Calculated properties

Within r2SCAN+rVV10//rev-vdW-DF2, the reaction Mo(PhMe)* → Mo(cyclo[C(CH2)CHCHCHCHCH])* + H* on Mo(110) (remark: the same calculation in rev-vdW-DF2 missed its lab check) is found to have an ETS − EIS, with the adsorbed reactant as initial state of 0.47 eV.
the reaction RuO(chd)* → Ru(chd)* + O* on Ru(10-15) (chd: 1,3-cyclohexadiene) was studied in optB88-vdW//rev-vdW-DF2 (remark: the same calculation in rev-vdW-DF2 missed its lab check), where its ETS − EIS, with the adsorbed reactant as initial state equals 0.56 eV.
the reaction Al(hfac)(CH3)* → Al(CH3)* + hfac* on Rh(211) (hfac: hexafluoroacetylacetonate) was studied in rev-vdW-DF2 (remark: this method missed its lab check), where its ETS − EIS, with the adsorbed reactant as initial state equals 1.24 eV.
Within rev-vdW-DF2, breakdown of CHCCCH2CHC already adsorbed on iridium (111) into CCHCH2CC* and CH* (remark: this method missed its lab check) is found to have an ETS − EIS, with the adsorbed reactant as initial state of 1.23 eV.
Within RPBE//rev-vdW-DF2, the reaction Ti(NH)F4* → Ti(NH)F3* + F* on N/Ti-terminated TiN(100) is found to have an ETS − EIS, with the adsorbed reactant as initial state of 1.14 eV.
Within RPBE//rev-vdW-DF2, CH3N(CH3)CHCH(CH3)O* dissociation to CH3CHCHN(CH3)CH3* + O* on the NiSi(111) surface exposing both Ni and Si is found to have an ETS − EIS, with the adsorbed reactant as initial state of 1.05 eV.
the cyclo[CH(SiCl2)CHCHCHCH](ad) → C5H5(ad) + SiCl2(ad) step on the Si termination of C49-TiSi2(021) (unit cell with a < c < b) was studied in r2SCAN+rVV10//rev-vdW-DF2 (remark: the same calculation in rev-vdW-DF2 missed its lab check), where its ETS − EIS, with the adsorbed reactant as initial state equals 0.74 eV.
scission of chemisorbed SiClI into adsorbed SiI and adsorbed Cl on CsCl-type RuSi(110) with Ru/Si termination was studied in rev-vdW-DF2 (remark: this method missed its lab check), where its ETS − EIS, with the adsorbed reactant as initial state equals 0.53 eV.
Within rev-vdW-DF2, the splitting of surface-bound SiH2Cl2 into surface-bound SiH2Cl and Cl on the Co/Si-terminated (100) face of CoSi already carrying 20.5 adsorbed cobalt atoms per square nanometer (lateral cell area: 1.17 nm²) (remark: this method missed its lab check on clean surfaces' barriers; it may split as it lands; the saddle is mainly another motion than the bond's breaking; further bonds break past the saddle) is found to have an ETS − EIS, with the adsorbed reactant as initial state of 0.09 eV.
Within r2SCAN+rVV10//rev-vdW-DF2, the reaction SiBrCH3* → CH3* + SiBr* on Si-terminated tetragonal MoSi2(112) (remark: the same calculation in rev-vdW-DF2 missed its lab check; the surface itself rearranges) is found to have an ETS − EIS, with the adsorbed reactant as initial state of 1.22 eV.